Calculated properties

* LaCuGa$_4$ (Cmcm, orthorhombic): DFT-r2SCAN ħω_p (intraband, unscreened) 4.59 eV, lowest bare plasma energy over all polarisations 4.13 eV, first (lowest) plasmon energy 13.77 eV, −ε$_1$/ε$_2$ at 633 nm 0.48, solar absorptance at zero transmittance 29 %, daylight transmittance of a 10 nm film 18 %
* TiCoIrAl (F$\bar{4}$3m, cubic): DFT-r2SCAN ħω_p (intraband, unscreened) 3.25 eV, first (lowest) plasmon energy 19.65 eV, solar absorptance at zero transmittance 53 %, daylight transmittance of a 10 nm film 25 %, mean imaginary dielectric constant ε₂ due to interband transitions at wavelengths of 800 to 2500 nm 16